DFT results

Calculations on Au1 Pd1 Ti1 (I4mm) (-1.5% (110) biaxial strain, out-of-plane dimension fixed) with PET-OMAD-S (machine-learned potential) (remark: without LO-TO splitting) yield an ω_max(Γ) of 234 1/cm.

With PBEsol, we obtain for As1 Te2 Y3 (P-3m1) (under biaxial strain of +1.5% in the (0001) plane) (remark: without LO-TO splitting) an ω_max(Γ) of 207 1/cm.

With PBEsol, we obtain for ZnHg3Te4 (R3m) (on the lattice of ZnCd3Te4) (remark: without LO-TO splitting) an ω_max(Γ) of 179 1/cm.

With rVV10, we obtain for F2 S2 Sb1 Sc1 (Pmn21) (remark: without LO-TO splitting) an ω_max(Γ) of 497 1/cm.